PET-OMAD-S (machine-learned potential) predicts that a β-germanium(IV) nitride(0001) slab (film thickness 7.7 Å) has a surface energy σ of 2.10 J m⁻².